DFT results

Compound	Theory	Interface energy [J m-2]
Nb5Si3/Si(111) stack, with interfacial Sn	DFT-r2SCAN	1.33